{"formula": "monoclinic Li2YSbTeSe3", "sg": "#6", "xc": "r²SCAN", "ΔE_f [eV per atom]": -1.23}